Simulation summary

Q: What does DFT (PBEsol) give for orthorhombic Hg4SSe2Te in Amm2?
A: The B_0 is 50 GPa.